With r2SCAN+rVV10, we obtain for the etch step H2O2(g) → H2O (near the surface, with no covalent bond to it) + O (on a further Ge and its neighbour Si), with the surface's Ge-Si parted (the first reaction of H2O2 near the Si-Si back bond of (*GeH)(*Si)2SiH) on H-terminated Si$_{0.5}$Ge$_{0.5}$(100)-(2×1) with one H per dimer atom (near the site: one Si that starts bonded to Si at 2.35, Ge at 2.38, Ge at 2.40 and Ge at 2.41 Å, 1.22 nm² cell) (remark: a structure isn't fully relaxed; its k-points omit Γ, so the gap may be too wide; one random arrangement of the alloy) a computed gap of the thin slab with its surface states (at the transition state) of 0.81 eV. Calculations on the etch step (*N)2(*NH)SiF + HF(g) + HF(g) → (*N)(*NH)SiF2 + *NH + HF(g) (HF breaking the Si-N back bond (to *N), with a second HF as the proton's relay) on amorphous Si3N4 with 4.3 NH2 and 4.3 NH per nm² (at the Si that starts bonded to F at 1.61, N at 1.70, N at 1.78 and N at 1.82 Å, whose 1.78 Å bond breaks, 1.16 nm² cell) with HSE06-D3(BJ)//r2SCAN+rVV10 (remark: its edge-sharing tetrahedra may be unusually reactive; one patch of a glass that a learned potential made; one site of one small amorphous model; the surface is metastable, as it has a lower form) yield a computed gap of the thin slab with its surface states (after the step, with any gaseous product gone) of 4.58 eV, a highest occupied level of the slab (after the step, with any gaseous product gone, relative to vacuum) of -5.47 eV and a lowest unoccupied level of the slab (after the step, with any gaseous product gone, relative to vacuum) of -0.89 eV. With HSE06-D3(BJ)//r2SCAN+rVV10, we obtain for the reaction O-H* + O-SiH3* → (O)2SiH2* + H2 (later ligand exchange; following O-H* + SiH3(NiPr2) → O-SiH3* + HNiPr2; the grafted Si is bonded to one O of the surface) on Si(100)-2×1 saturated with coadsorbed OH and H (one pair per dimer, all OH on one side of the row) (1.18 nm² supercell) (remark: its k-points omit Γ, so the gap may be too wide; may be largely strain) a computed gap of the thin slab with its surface states (after the step, with any gaseous product gone) of 1.99 eV, a highest occupied level of the slab (after the step, with any gaseous product gone, relative to vacuum) of -5.43 eV and a lowest unoccupied level of the slab (after the step, with any gaseous product gone, relative to vacuum) of -3.43 eV. Calculations on the etch step COF2(g) → COF (on 1 Ge) + F (on 1 Ge) (COF2 breaking its C-F bond) on adsorbate-free Ge(100)-p(2×2) with tilted Ge–Ge dimers (1.28 nm² surface cell) with HSE06-D3(BJ)//r2SCAN+rVV10 (remark: its k-points omit Γ, so the gap may be too wide; the saddle covers only a later part of the step) yield a computed gap of the thin slab with its surface states (at the transition state) of 1.01 eV.